DFT results

With r²SCAN, we obtain for orthorhombic RhCa2Sr (space group Cmcm) a reflectance (450 nm) of 51 %, a reflectance (550 nm) of 53 %, a reflectance (633 nm) of 56 % and a reflectance (650 nm) of 56 %.